Simulation summary

Compound  Space group  Method  Remark  Effective mass of electrons [mₑ]
HfSi2C3  P3m1  MS0  doubtful  0.69